Calculated properties

| Formula | Space group | System | Method | Remark | Result |
|---|---|---|---|---|---|
| isolated slab with 8 metal-atom layers built from bulk P21/c ZrO2 in the (110) orientation | - | after replacement of 1 O with 1 NH per 39 Å² on each of the two surfaces | one-shot HSE06 on r2SCAN+rVV10 orbitals and geometries | not checked against measurements | surface formation energy (mean of both faces, relative to the crystal and free NH3 and H2O at 0 K) 1.85 J/m²; E_form referenced to monoclinic P21/c bulk and free molecular NH3 and H2O at 0 K 556.3 meV per cation; reaction energy ΔE per replacement of O with NH on the pristine film, consuming NH3 and releasing H2O (negative if favourable) 1.149 eV |
| gaseous RuMeF | - | name: fluoro(methyl)ruthenium | ωB97M-V//ωB97X-D3(BJ) | not checked against measurements | vertical IP 9.25 eV; adiabatic IP 8.41 eV; vertical electron affinity (VEA) 1.73 eV |
| BN | F-43m | In on B's site, neutral, 1e20 defects/cm³ | r2SCAN + T-matrix and Boltzmann transport | this method missed its lab check | reduction in lattice thermal conductivity at 300 K 64 %; defect contribution to the thermal resistivity at 300 K 2.1 m K/kW |
| Si-terminated NbSi2(10-12) surface with one Si atom at 1.9 Å depth replaced by B | - | - | r2SCAN+rVV10 on rescaled rev-vdW-DF2 geometries | the same calculation in rev-vdW-DF2 missed its lab check on pure metals | formation energy of substitutional B at the Si site relative to BH3(g) − 3/2 H2(g) and Si(s) 0.45 eV; E_segr from a like site at 4.1 Å depth to this site (negative if exothermic) -0.29 eV |
| clean RuAl(110) surface | - | surface Ru atom (bonded to 6 Al and 4 Ru, and to Ti of the adsorbate; 0.1 Å below the adsorbate-free surface's top heavy atom) beside intact adsorbed TiBr4, coverage 1.00 × 10¹⁴ cm⁻² | r2SCAN ΔSCF on r2SCAN+rVV10 geometries | its lab check passed, but had no case like this; partly dissociated, with a bond stretched by over 18%; at best metastable, as a reacted form is lower | Ru 3d5/2 chemical shift referenced to the substrate's own Ru 3d5/2 line 0.50 eV; Ru 3d5/2 XPS shift due to initial-state effects, measured from the substrate's own peak 0.22 eV; core-hole screening contribution to the Ru 3d5/2 BE shift relative to the substrate signal 0.28 eV |
| dissociative attachment process e + CFCl2I → F⁻ + CCl2I in the gas phase | - | - | B2GP-PLYP-D3(BJ)//ωB97X-D3(BJ) | not checked against measurements | minimum energy thermochemically required for the reaction at 0 K 0.94 eV |
| Langmuir–Hinshelwood step MoCl4* + BH2* → MoCl3* + BH2Cl* on Mo(110) | - | - | rev-vdW-DF2 | this method puts whole depositions too far uphill | reaction energy relative to isolated adsorbed species, without coadsorbate interactions 1.15 eV |
| clean (111) surface of copper | - | HfCl4 adsorbed on a full inhibitor layer of 1,3-dimethylimidazol-2-ylidene (bound by IMe → C5H7N2* + ½ H2; 3.4 per nm²), less one molecule per cell,, 1.48 nm² surface unit cell | transition-state theory on r2SCAN+rVV10 | not checked against measurements; with estimated vibrations | Arrhenius E_a for molecular desorption at 250 °C 1.26 eV; log10 A (s⁻¹), molecular desorption, 250 °C 16.8; log10 k_des (k_des in s⁻¹) for desorption of the intact molecule at 150 °C 1.8; log10 k_des (k_des in s⁻¹) for desorption of the intact molecule at 250 °C 4.7; log10 k_des (k_des in s⁻¹) for desorption of the intact molecule at 350 °C 6.6 |
| free-standing TiO2 in the rutile structure (P42/mnm, (101) slab, thickness = 6 cation layers) | - | 2×1 cell, with 1 × (O replaced by 2 F) on each face per 50 Å² cell | r2SCAN+rVV10 | not checked against measurements | tensile surface stress along the 9.17 Å in-plane lattice vector (compression negative) -0.02 N/m; surface stress perpendicular to the 9.17 Å cell edge (tensile positive) 0.18 N/m; absolute value of the shear surface stress τ_xy with x parallel to the 9.17 Å lattice vector 0.03 N/m |
| dissociative electron ionisation of an isolated TaCl2 molecule into TaCl⁺, atomic chlorine and 2 outgoing electrons | - | - | B2GP-PLYP-D3(BJ)//ωB97X-D3(BJ) | not checked against measurements; a ground state's spin is unsure | minimum energy thermochemically required for the reaction at 0 K 12.57 eV |
| wet-chemical oxidation of the Ge–Ge bond in the germanium model Ge(OH)3-GeH3 with aqueous H2O2 as the oxidant | - | 3 additional explicit water molecules, 1 M etchant, stepwise oxidation | PBE0-D3(BJ)/SMD//B3LYP-D4 | this method missed its lab check; the change with temperature is unreliable; ωB97M-V's barriers for Ge and SiGe are far above those from measured etch rates | base-10 logarithm of the per-bond Eyring rate in s⁻¹ at 80 °C and an etchant concentration of 1 mol L⁻¹ -5.1 |
| α-quartz SiO2 | - | hydrogen interstitial next to germanium substituting for silicon, charge +1, C1 symmetry, local vibrational mode: the highest of 2, mainly a stretch of O-H | RPBE at r2SCAN's lattice | rough, as the stretch pulls hard on its neighbours | harmonic frequency calculated in the 72-atom host supercell with one k-point 3328 cm⁻¹ |
| the gas-phase ion-pair formation e⁻ + ZrF(NH2) → ZrF⁺ + NH2⁻ + e⁻ | - | - | r2SCAN-D4//ωB97X-D3(BJ) | not checked against measurements; a ground state's spin is unsure | minimum energy thermochemically required for the reaction at 0 K 10.43 eV |
| fluorinated (111) surface of cubic bixbyite In2O3, 3.4 F atoms/nm² | - | reaction In* + 3 F* + 2 Al(CH3)3(g) → In vacancy + InF(CH3)2(g) + 2 AlF(CH3)2(g) at a top In atom (originally bonded to 3 O and 3 F), surface unit cell of 1.78 nm² | HSE06-D3(BJ)//r2SCAN+rVV10 | r2SCAN+rVV10 missed its lab check on which materials etch | overall energy of reaction per atom etched 3.18 eV |
| layered hexagonal (held flat) ZnO with Ca on 25% of the cation sites | - | stress-free, one quasi-random Zn36Ca12O48 cell | DFT (r2SCAN) | not checked against measurements | a-axis lattice constant 3.541 Å; lattice constant c 4.579 Å |
| amorphous In-Ga-Zn oxide (In:Ga:Zn = 1:1:4) | - | Zn atom (bonded to 4 O; 3.07 Å from the defect) at interstitial H (charge -1; as H on metal; nearest metals Ga at 1.5 Å, In at 2.3 Å, Zn at 2.5 Å, Zn at 2.5 Å and Zn at 3.1 Å) | DFT (r2SCAN) | not checked against measurements; a learned potential made the glass; usually not the lowest form at this charge; includes a lasting rearrangement of the glass; without the cell's charged background, about 0.2 eV higher per unit of positive charge; with the core hole its sign may differ | initial-state Zn 1s core-level binding energy shift relative to the Zn average in the defect-free film -0.17 eV; initial-state ΔBE(Zn 1s) vs. the same atom without the defect 0.23 eV |
| a-HfO2 slab with 6.7 surface OH per nm² | - | reaction CF3C2H4SH → C3H4F3S* + H* (by S-H scission), 1.19 nm² supercell, gas pressure 10 Pa | transition-state theory on r2SCAN+rVV10 | this method missed its lab check on sticking probabilities; one patch of a glass that a learned potential made; with estimated vibrations | log10 of the forward prefactor in s⁻¹ at 250 °C, with the adsorbed state as the initial state 13.6; log10 of the surface reaction rate constant relative to the adsorbed state, k in s⁻¹, T = 250 °C 12.9 |
| a single Co adatom on two layers of pseudomorphic Cu on Co(0001) | - | - | RPBE | the same calculation in r2SCAN+rVV10 missed its lab check on metal adatoms; the added element's arrangement is assumed | adsorption energy referenced to the isolated gas-phase atom (negative if bound) -2.356 eV |
| amorphous Si3N4 network | - | reaction Si-N + H2S → Si-SH + H-N of one molecule with one Si-N bond, for one representative 1.81 Å Si–N bond, attacked Si coordinated by 4 N, leaving N by 3 Si, at 114° and 125° to the breaking bond | transition-state theory on r2SCAN+rVV10 | not checked against measurements; a learned potential made the glass; other bonds change too; the highest of 2 saddles; includes the molecule's move from another atom, where it may react more easily; a higher saddle may lie on the way; no tunnelling or back reaction | log10 prefactor (s⁻¹, incl. ZPE term, 25 °C) 12.3; log10 rate coefficient (s⁻¹, molecule already at the bond, 400 °C) 5.0; log10 prefactor (s⁻¹, incl. ZPE term, 400 °C) 12.7; log10 rate coefficient (s⁻¹, molecule already at the bond, 900 °C) 8.4; log10 prefactor (s⁻¹, incl. ZPE term, 900 °C) 12.9 |
| gaseous AlH2Et | - | name: ethyldihydridoaluminium | r2SCAN-D4//ωB97X-D3(BJ) | this method's mean absolute error is over its lab check's limit | vertical IP 9.52 eV |
| clean Si0.25Ge0.75(001)-(2×1) at the in-plane lattice constant of Si (−3.0% strain) | - | reaction GeH4(g) → GeH3* + H* (dissociative adsorption) at the two atoms of one dimer (bare Si and bare Si), surface cell area 2.36 nm² | r2SCAN+rVV10 | one random arrangement of the alloy; other bonds change too; the saddle covers only part of the step | transition-state interatomic distance of the Ge–Si bond made in the reaction 4.09 Å; transition-state interatomic distance of the H–Si bond made in the reaction 1.61 Å; d(Ge–H) at the TS (bond cleaved) 1.93 Å; lower bound on the size of the imaginary frequency along the reaction coordinate at the TS 683 cm⁻¹ |
| InSb | F-43m | coherent twin boundary on (111), a rotation twin, repeated every 34 Å | TASK on r2SCAN geometries | not checked against measurements; a shift away from the gap comes only from the repetition | theoretical decrease in band gap -0.003 eV; valence-band offset relative to the perfect crystal (positive when the edge is higher) 0.006 eV; conduction band offset relative to the perfect crystal (positive upward) 0.009 eV |
| gaseous B(O)H | - | name: hydridooxoboron | ωB97M-V without VV10//ωB97X-D3(BJ) | - | permanent dipole moment 2.81 D |
| CH3C(C)CH(ads) → CH3C(C)C(ads) + H(ads) on the Ir(111) surface | - | - | harmonic transition-state theory on RPBE//rev-vdW-DF2 | - | lg(k_fwd/s⁻¹) at 200 °C 4.6; lg(k_fwd/s⁻¹) at 300 °C 6.1; lg(k_fwd/s⁻¹) at 400 °C 7.1; lg(k_rev/s⁻¹) at 300 °C, site-normalised, unit coverages 8.4 |
| an isolated pair of neutral Cs and La atoms | - | lowest electronic state found, spin-unrestricted | scalar-relativistic PBE0 | unlike r2SCAN's | difference between the numbers of majority- and minority-spin electrons at 0.35 Å 2; difference between the numbers of majority- and minority-spin electrons at 0.45 Å 0.00; difference between the numbers of majority- and minority-spin electrons at 0.7 Å 2; difference between the numbers of majority- and minority-spin electrons at 1.3 Å 2; difference between the numbers of majority- and minority-spin electrons at 1.4 Å 6; difference between the numbers of majority- and minority-spin electrons at 1.6 Å 2 |
| gaseous GeH3(NHMe) | - | - | PBE0-D3(BJ) | - | shortest centre–ligand Ge–H bond length 1.528 Å; longest Ge–H coordination distance at the Ge center 1.540 Å; central-atom-to-ligand Ge-N distance 1.834 Å; IAO partial charge of the central Ge atom 0.63 e; atoms-in-molecules (AIM) charge of the central Ge atom 1.60 e |
| dissociative attachment process e + InH3(CO) → H⁻ + InH2(CO) in the gas phase | - | - | PBE0-D3(BJ)//ωB97X-D3(BJ) | not checked against measurements | minimum energy thermochemically required for the reaction at 0 K 2.34 eV |
| gas-phase dissociative ionization e⁻ + GaMeCl → GaCl + CH3⁺ + 2 e⁻ | - | - | B2GP-PLYP-D3(BJ)//ωB97X-D3(BJ) | not checked against measurements | minimum energy thermochemically required for the reaction at 0 K 10.59 eV |
| single Ti atom on free-standing graphene with a double vacancy in its 555-777 reconstruction | - | - | rev-vdW-DF2 on r2SCAN+rVV10 geometries | not checked against measurements; assumes that the spin changes freely | out-of-plane migration barrier through the layer from the landing site 3.65 eV |
| aqueous cleavage of the Si-N bond of SiCl(OH)2-NHSiH3 (a cluster model of nitride with leftover Cl) by HF with H3O⁺ | - | 3 extra explicit H2O, [preassociated etchant] = 1 M, associative mechanism | LC-ωPBE-D3(BJ)/SMD//B3LYP-D4 | this method missed its lab check; the change with temperature is unreliable; ωB97M-V's Si-N barriers are far below those from measured etch rates | log10 of the reaction rate per bond in 1/s from the Eyring equation at 80 °C with the preassociated etchant complex at 1 M 4.3 |
| gas-phase dissociative electron attachment e⁻ + GeHMe3 → GeHMe2⁻ + CH3 | - | - | ωB97M-V//ωB97X-D3(BJ) | not checked against measurements | minimum energy thermochemically required for the reaction at 0 K 2.12 eV |
| gas-phase reaction GaCl(NH2)2 → GaCl(NH2) + NH2 | - | - | CCSD(T)//PBE0-D3(BJ) | not checked against measurements | bond strength as the dissociation enthalpy at T = 298 K 374.5 kJ/mol |